Computed values

Ca13Ni2Zn3 [Immm]
functional: DFT (r2SCAN)
density: 2.41 g/cm³
energy above competing phases: 35 meV/atom
cohesive energy: 2.34 eV/atom
states at Fermi level: 0.79 per eV per atom

Ca5Pb2S2I10 [P3m1]
functional: r2SCAN+rVV10
density: 4.65 g/cm³
energy above competing phases: 35 meV/atom
cohesive energy: 3.59 eV/atom

BiSbO3 [I4_1md]
functional: DFT-PBE
density: 6.67 g/cm³
energy above competing phases: 23 meV/atom
cohesive energy: 4.14 eV/atom

LaMgSnI [P-3m1]
functional: r2SCAN+rVV10
density: 4.89 g/cm³
energy above competing phases: 3 meV/atom
cohesive energy: 3.77 eV/atom

RbCrF6 [R-3]
functional: r2SCAN+U
density: 3.49 g/cm³
energy above competing phases: -64 meV/atom

NaMnBO3 [C2/c]
functional: r2SCAN+U
density: 3.51 g/cm³
energy above competing phases: 16 meV/atom

BaBi2O6 [P-31m]
functional: DFT (r2SCAN)
density: 6.87 g/cm³
energy above competing phases: -20 meV/atom
cohesive energy: 4.12 eV/atom

Ca3AsBr3 [Pm-3m]
functional: DFT-PBE
density: 3.42 g/cm³
energy above competing phases: -13 meV/atom
cohesive energy: 3.62 eV/atom